Rh3Zn2 in P4/mmm, no. 123 by r2SCAN meta-GGA -> unscreened plasma frequency 4.93 eV, RMS Fermi velocity 4.69 ×10⁵ m/s, bulk resistivity × electron mean free path 10.3 ×10⁻¹⁶ Ω m², smallest intraband plasma frequency 2.92 eV, max. plasma freq. 5.67 eV, ρ × λ (best axis) 7.71 ×10⁻¹⁶ Ω m²
Cu2Pt8Sn in C2/m, no. 12 by r2SCAN meta-GGA -> Sn 5p orbital occupancy per atom 2.6, occupied Sn 5p band center relative to the Fermi level -5.25 eV
BiS4Sc8 in I4/m, no. 87 by r2SCAN meta-GGA (remark: metallic, and in good metals electrons carry most of the heat) -> B/G ratio 2.60, longitudinal sound velocity 5.37 km s⁻¹, vt 2.71 km s⁻¹, average sound speed v_avg 3.04 km s⁻¹, characteristic Debye temperature Θ 329 K, minimum phonon thermal conductivity 0.79 W/(m K)
CaAuScTe3 in P21/m by r²SCAN+rVV10 -> elastic stiffness constant C46 0.0 GPa
CeCl2LaSi in P3m1, no. 156 by r²SCAN+rVV10 -> me* 0.43 m_e
CuHf4Si4 in C2/m, no. 12 by r2SCAN meta-GGA -> lightness in the CIE L*a*b* color space 75, CIELAB red-green coordinate a* 0.00, b* coordinate in CIELAB colour space 2, C* value in CIELAB color space 2
Sn5TeSe5 in C2/m by r²SCAN+rVV10 -> bulk modulus B0 41 GPa
HoInIr in P-62m, no. 189 by r2SCAN meta-GGA -> mean Bader charge on holmium atoms 1.61 e, mean Bader charge on iridium atoms -1.81 e, mean Bader charge on indium atoms 0.20 e
Cu3SnBr2F6 in C2/m by r2SCAN meta-GGA -> net spin moment with SOC 0.99 μB per formula unit
InO6ScTe in P-31c, no. 163 by r2SCAN meta-GGA -> elastic stiffness constant C11 303 GPa, elastic stiffness constant C12 140 GPa, elastic stiffness constant C13 107 GPa, elastic stiffness constant C33 195 GPa, elastic stiffness constant C44 78.8 GPa, elastic stiffness constant C15 0.1 GPa
Co4Ge3InLa2 in P-4m2, no. 115 by r2SCAN meta-GGA -> unscreened plasma frequency 3.19 eV, RMS Fermi velocity 3.61 ×10⁵ m/s, bulk resistivity × electron mean free path 18.9 ×10⁻¹⁶ Ω m², smallest intraband plasma frequency 2.50 eV, max. plasma freq. 3.48 eV, ρ × λ (best axis) 16.2 ×10⁻¹⁶ Ω m²
Al2Ga2Mg7 in P-1, no. 2 by r2SCAN meta-GGA -> unscreened Drude ħω_p 5.19 eV, minimum unscreened plasma energy over polarizations 4.79 eV, ħω of the lowest plasmon 12.47 eV, quasi-static Q_LSPR (−ε1/ε2) at 633 nm 0.83, solar absorptivity of the opaque material 23 %, light transmittance τv of a 10 nm layer 13 %